Simulation summary

Compound & System & Functional & Remark & ETS − EIS, with the adsorbed reactant as initial state [eV] & TS energy vs. gas-phase reactant [eV] \\
\hline
SiH(CH3)3* → Si(CH3)3* + H* on Ir(111) precovered with 7.8 CH3/nm² & periodic surface cell of 1.03 square nanometres & r2SCAN+rVV10//rev-vdW-DF2 & the same calculation in rev-vdW-DF2 missed its lab check on clean surfaces' barriers; the barrier may be too high, as the path starts above the reactants' lowest state; the layer rearranges into a higher form than its reference, and a lower one may exist & 1.20 & 0.86 \\